First-principles data

TiSn4S5Se5 (space group Cm, no. 8) was studied in HSE06+D3(BJ), where its conduction-band effective mass equals 1.55 m₀.
Within r²SCAN, Cd8SeSTe6 (space group Pm, no. 6) is found to have a conduction-band effective mass of 0.10 m₀.
Within PBEsol, BaSrAg2Sb2Se6 (space group Pm) is found to have a conduction-band effective mass of 0.24 m₀.
Within r²SCAN, a free-standing 2D crystal of CrPS3Te (space group C2/m, no. 12) (1-layer-thick film) is found to have a conduction-band effective mass of 0.41 m₀.
Within PBEsol, SrBiVO5 (space group P-1, no. 2) is found to have a conduction-band effective mass of 2.27 m₀.
Within BEEF-vdW, Pb2Sn4Zn2SeS7 (space group P1, no. 1) is found to have a conduction-band effective mass of 0.29 m₀.
Cs2NiBr5 (space group I4mm, no. 107) was studied in HSE06, where its conduction-band effective mass equals 1.72 m₀.
Within PBEsol, K2PbSn2Se4 (space group C2/m, no. 12) (remark: doubtful) is found to have a conduction-band effective mass of 0.26 m₀.
Within r²SCAN, In4GaP4Sb (space group Imm2, no. 44) is found to have a conduction-band effective mass of 0.06 m₀.
MgZn2CdO4 (space group Pmmm, no. 47) was studied in MS-B86bl, where its conduction-band effective mass equals 0.18 m₀.
Within r2SCAN+rVV10, Fr2TeS2 (space group Cmc21, no. 36) is found to have a conduction-band effective mass of 0.64 m₀.
CaPb4S5 (space group Immm, no. 71) was studied in SG4, where its conduction-band effective mass equals 0.24 m₀.
HfSn3S5Se3 (space group Pm) was studied in HISS, where its conduction-band effective mass equals 0.45 m₀.
Within HISS, CdZn3Se2Te2 (space group R3m) is found to have a conduction-band effective mass of 0.14 m₀.
K2ThAu2Te4 (space group C2/m) was studied in PBEsol (remark: doubtful), where its conduction-band effective mass equals 0.60 m₀.
Within r2SCAN+D3(BJ), Ga2Se5 (space group C2/m) is found to have a conduction-band effective mass of 0.23 m₀.